Calculated properties

[transition-state theory with Eckart tunneling on PW6B95-D3(BJ)//ωB97X-D3(BJ)] gas-phase ligand-exchange reaction Rh(CH2CHCH2)3 + Al(CH3)3 → Rh(CH2CHCH2)2(CH3) + Al(CH2CHCH2)(CH3)2 (remark: not checked against measurements; part of the path wasn't followed, so the barrier may be higher; a lower saddle may exist): log10(k∞/cm³ molecule⁻¹ s⁻¹) at 100 °C = -24.0, log10(k∞/cm³ molecule⁻¹ s⁻¹) at 200 °C = -22.4, log10(k∞/cm³ molecule⁻¹ s⁻¹) at 300 °C = -21.4, log10(k∞/cm³ molecule⁻¹ s⁻¹) at 400 °C = -20.6
[transition-state theory with Eckart tunneling on r2SCAN-D4//ωB97X-D3(BJ)] gas-phase silylation reaction NbF5 + Si2H6 → Nb(SiH3)F4 + SiH3F (remark: not checked against measurements; part of the path wasn't followed, so the barrier may be higher): log10(k∞/cm³ molecule⁻¹ s⁻¹) at 100 °C = -27.6, log10(k∞/cm³ molecule⁻¹ s⁻¹) at 200 °C = -24.8, log10(k∞/cm³ molecule⁻¹ s⁻¹) at 300 °C = -23.0, log10(k∞/cm³ molecule⁻¹ s⁻¹) at 400 °C = -21.7
[transition-state theory with Eckart tunneling on PW6B95-D3(BJ)//ωB97X-D3(BJ)] gas-phase ligand-exchange reaction WF6 + AlCl3 → WClF5 + AlCl2F (remark: not checked against measurements; a lower saddle may exist): log10(k∞/cm³ molecule⁻¹ s⁻¹) at 100 °C = -18.7, log10(k∞/cm³ molecule⁻¹ s⁻¹) at 200 °C = -17.9, log10(k∞/cm³ molecule⁻¹ s⁻¹) at 300 °C = -17.4, log10(k∞/cm³ molecule⁻¹ s⁻¹) at 400 °C = -17.0
[transition-state theory with Eckart tunneling on CCSD(T)//ωB97X-D3(BJ)] the gas-phase oxidative addition Co(CH2CHCH2)(CO)2 + H2 → CoH2(CH2CHCH2)(CO)2 (remark: the same calculation in ωB97M-V missed its lab check on rates; a large T1 diagnostic; may be far slower at low pressure; its basis overbinds saddles with such heavy atoms, so the barrier is probably too low): log10(k∞/cm³ molecule⁻¹ s⁻¹) at 100 °C = -14.9, log10(k∞/cm³ molecule⁻¹ s⁻¹) at 200 °C = -14.3, log10(k∞/cm³ molecule⁻¹ s⁻¹) at 300 °C = -13.9, log10(k∞/cm³ molecule⁻¹ s⁻¹) at 400 °C = -13.6
[transition-state theory with Eckart tunneling on CCSD(T)//ωB97X-D3(BJ)] the gas-phase addition MoOCl4 + BCl3 → Mo(BCl2O)Cl5 (remark: not checked against measurements; may be far slower at low pressure; its basis overbinds saddles with such heavy atoms, so the barrier is probably too low): log10(k∞/cm³ molecule⁻¹ s⁻¹) at 100 °C = -23.3, log10(k∞/cm³ molecule⁻¹ s⁻¹) at 200 °C = -21.7, log10(k∞/cm³ molecule⁻¹ s⁻¹) at 300 °C = -20.6, log10(k∞/cm³ molecule⁻¹ s⁻¹) at 400 °C = -19.8
[transition-state theory with Eckart tunneling on ωB97M-V//ωB97X-D3(BJ)] the gas-phase addition MoO2Br2 + SiH4 → MoH(O)(SiH3O)Br2 (remark: not checked against measurements; may be far slower at low pressure): log10(k∞/cm³ molecule⁻¹ s⁻¹) at 100 °C = -26.0, log10(k∞/cm³ molecule⁻¹ s⁻¹) at 200 °C = -23.3, log10(k∞/cm³ molecule⁻¹ s⁻¹) at 300 °C = -21.5, log10(k∞/cm³ molecule⁻¹ s⁻¹) at 400 °C = -20.2
[transition-state theory with Eckart tunneling on CCSD(T)//ωB97X-D3(BJ)] gas-phase oxygen atom transfer (OAT) reaction of MoO2Cl2 with CO forming MoOCl2 and CO2 (remark: the same calculation in ωB97M-V missed its lab check on rates; needs a change of spin, so may be far slower; its basis overbinds saddles with such heavy atoms, so the barrier is probably too low): log10 k_HPL (singlet pathway, T = 100 °C, k in cm³/molecule/s) = -33.3, log10 k_HPL (singlet pathway, T = 200 °C, k in cm³/molecule/s) = -29.1, log10 k_HPL (singlet pathway, T = 300 °C, k in cm³/molecule/s) = -26.4, log10 k_HPL (singlet pathway, T = 400 °C, k in cm³/molecule/s) = -24.4
[transition-state theory with Eckart tunneling on PBE0-D3(BJ)//ωB97X-D3(BJ)] gas-phase protolysis Pt(MeCp)(CH3)3 + CH3CH(CH3)OH → Pt(CH3CH(CH3)O)(MeCp)(CH3)2 + CH4 (remark: the same calculation in ωB97M-V missed its lab check on rates): log10(k∞/cm³ molecule⁻¹ s⁻¹) at 100 °C = -39.6, log10(k∞/cm³ molecule⁻¹ s⁻¹) at 200 °C = -34.8, log10(k∞/cm³ molecule⁻¹ s⁻¹) at 300 °C = -31.6, log10(k∞/cm³ molecule⁻¹ s⁻¹) at 400 °C = -29.3